Calculated properties

Formula & Case & Functional & Wiberg bond order from Cu to the ligand's ring N & Wiberg bond order from Cu to water \\
\hline
aqueous species Cu(C$_{6}$H$_{5}$N$_{3}$)$_{2}$(H$_{2}$O)⁺ & T-shaped, singlet, ligand bound by 2 ring N, protonated at ring N ×2; ligand, in any protonation state: benzotriazole & ωB97M-V/SMD//B3LYP-D4 with no outer waters & 0.25 & 0.05 \\